monoclinic ordered Si$_{0.5}$Ge$_{0.5}$ [Cm, No. 8], neutral V$_\text{Si}$ center (site 3 of 5), Ge-rich limit, 30-atom supercell by MACE-MPA-0 (machine-learned potential) → formation energy 2.12 eV
triclinic ordered In$_{0.625}$Ga$_{0.375}$Se$_{0.625}$S$_{0.375}$ [P1, No. 1], neutral Se$_\text{In}$ center (site 5 of 5), 32-atom cell, chemical potentials of the pure elements by PBE+D4 (remark: doubtful: it includes the strain energy of another functional's geometry) → formation energy 2.07 eV
triclinic BiSb$_3$Se$_2$Te$_4$ [P1, No. 1], neutral V$_\text{Te}$ center (site 1 of 4), 30-atom cell, chemical potentials of the pure elements by LDA (remark: doubtful: it includes the strain energy of another functional's geometry) → formation energy 1.50 eV
trigonal Cd$_5$HgS$_5$Se [P31m, No. 157], neutral H$_\text{i}$ center, 36-atom cell, chemical potentials of the pure elements by r²SCAN → formation energy 1.40 eV
NbW2GeSi5 [Cm], neutral Si vacancy (site 5 of 5), 27-atom cell, from the pure elements by TPSS (remark: doubtful: it includes the strain energy of another functional's geometry) → formation energy 3.36 eV
monoclinic ordered Ge$_{0.5}$Si$_{0.5}$O$_2$ [P2$_1$/c, No. 14], neutral Si$_\text{Ge}$ center, 36-atom cell, chemical potentials of the pure elements by r²SCAN (remark: doubtful: it includes the strain energy of another functional's geometry) → formation energy -2.79 eV
monoclinic ordered Sn$_{0.5}$Si$_{0.5}$O$_2$ [P2$_1$, No. 4], neutral O$_\text{i}$ center, 24-atom cell, chemical potentials of the pure elements by r²SCAN → formation energy 1.52 eV
monoclinic Si$_7$C [C2/m, No. 12], neutral V$_\text{Si}$ center (site 5 of 7), Si-rich limit, 32-atom supercell by PET-MAD-S 1.6 (machine-learned potential) → formation energy 2.79 eV
Ge3Si [P-1], neutral Ge vacancy (next to 3 Ge and 1 Si), 32-atom cell, Si-rich by PET-OMAD-S (machine-learned potential) → formation energy 2.47 eV
Sc2TaNbO8 [P2], neutral O vacancy (site 3 of 4), 24-atom cell, from the pure elements by optB88-vdW (remark: doubtful: it includes the strain energy of another functional's geometry) → formation energy 7.17 eV
hexagonal InAlO$_3$ [P6$_3$/mmc, No. 194], neutral V$_\text{O}$ center (3-fold site), 30-atom cell, chemical potentials of the pure elements by LDA (remark: doubtful: it includes the strain energy of another functional's geometry) → formation energy 6.90 eV
monoclinic ordered Hf$_{0.5}$Ti$_{0.5}$Ge$_{0.5}$Si$_{1.5}$ [C2, No. 5], neutral Hf$_\text{Ge}$ center, 36-atom cell, chemical potentials of the pure elements by r2SCAN+SOC (remark: doubtful: it includes the strain energy of another functional's geometry) → formation energy 1.14 eV
tetragonal digallium pentatelluride (Ga$_2$Te$_5$) [I4/m, No. 87], neutral H$_\text{i}$ center, Te-rich limit, 28-atom supercell by r²SCAN → formation energy 1.31 eV
monoclinic GeSi$_2$O$_6$ [C2, No. 5], neutral V$_\text{O}$ center (site 1 of 3), 36-atom cell, chemical potentials of the pure elements by PBEsol → formation energy 3.99 eV
orthorhombic NbTi$_3$Si$_4$ [Pmmm, No. 47], neutral Si$_\text{Nb}$ center, 32-atom cell, chemical potentials of the pure elements by PBE (remark: doubtful: it includes the strain energy of another functional's geometry) → formation energy 0.93 eV
orthorhombic TaWN$_2$ [Pmm2, No. 25], neutral V$_\text{Ta}$ center, 32-atom cell, chemical potentials of the pure elements by PET-MAD-S 1.6 (machine-learned potential) → formation energy -0.44 eV
6H-carborundum [P6$_3$mc, No. 186], neutral V$_\text{C}$ center (site 2 of 3), Si-rich limit, 48-atom supercell by WC (remark: doubtful: it includes the strain energy of another functional's geometry) → formation energy 3.44 eV
SnSi4Ge5 [Cm], neutral Si-on-Ge antisite (site 3 of 5), 30-atom cell, from the pure elements by r²SCAN → formation energy 0.01 eV
Sn2Mo2SSe7 [P3m1], neutral Se vacancy (site 2 of 7), 36-atom cell, from the pure elements by PET-OMat-S (machine-learned potential) (remark: doubtful: it includes the strain energy of another functional's geometry) → formation energy 2.49 eV
trigonal ordered W$_{0.5}$Mo$_{0.5}$S$_{0.5}$Se$_{1.5}$ [P3m1, No. 156], neutral Se$_\text{W}$ center, 24-atom cell, chemical potentials of the pure elements by PET-MAD-S 1.6 (machine-learned potential) (remark: doubtful: it includes the strain energy of another functional's geometry) → formation energy 5.56 eV
monoclinic B$_6$P$_5$N [Cm, No. 8], neutral V$_\text{B}$ center (site 2 of 4), 36-atom cell, chemical potentials of the pure elements by LAK (remark: doubtful: it includes the strain energy of another functional's geometry) → formation energy 3.80 eV
orthorhombic ordered In$_{0.25}$Ga$_{0.75}$As [Amm2, No. 38], neutral V$_\text{As}$ center (next to 2 Ga and 2 In), 32-atom cell, chemical potentials of the pure elements by r2SCAN+D3(BJ) (remark: doubtful: it includes the strain energy of another functional's geometry) → formation energy 2.60 eV
trigonal ordered GaSe$_{0.25}$S$_{0.75}$ [P3m1, No. 156], neutral Ga$_\text{Se}$ center, -0.8% biaxial (0001) strain, 32-atom supercell, elemental reference states by rev-vdW-DF2 → formation energy 2.73 eV
CuIn5Se8 [F-43m], neutral In vacancy (4-fold site), 28-atom cell, from the pure elements by PET-OMAD-S (machine-learned potential) → formation energy 2.89 eV
rhombohedral Sc$_3$AlO$_6$ [R3, No. 146], neutral Sc$_\text{Al}$ center, 40-atom cell, chemical potentials of the pure elements by SevenNet-0 (machine-learned potential) → formation energy -1.36 eV
orthorhombic HfSn$_2$GeO$_8$ [Imm2, No. 44], neutral V$_\text{O}$ center (site 2 of 4), 36-atom cell, chemical potentials of the pure elements by r²SCAN → formation energy 4.82 eV
orthorhombic barium plumbate, neutral V$_\text{Pb}$ center, 30-atom cell, chemical potentials of the pure elements by PBEsol → formation energy 8.14 eV
Bi2O2Se [I4/mmm], neutral Se vacancy, 25-atom cell, from the pure elements by PBEsol → formation energy 2.67 eV
M'-YTaO4 [P2/c], neutral Y vacancy, 24-atom cell, from the pure elements by PBE → formation energy 14.19 eV
rhombohedral ordered MgS$_{0.5}$Se$_{0.5}$ [R3m, No. 160], neutral V$_\text{S}$ center (site 2 of 2), 32-atom cell, chemical potentials of the pure elements by LDA (remark: doubtful: it includes the strain energy of another functional's geometry) → formation energy 4.40 eV
orthorhombic ordered AlP$_{0.75}$As$_{0.25}$ [Amm2, No. 38], neutral V$_\text{P}$ center (site 1 of 2), 32-atom cell, chemical potentials of the pure elements by PBEsol → formation energy 3.97 eV
monoclinic YSc$_5$N$_6$ [C2/m, No. 12], neutral V$_\text{N}$ center (next to 6 Sc), 36-atom cell, chemical potentials of the pure elements by PBE (remark: doubtful: it includes the strain energy of another functional's geometry) → formation energy 3.73 eV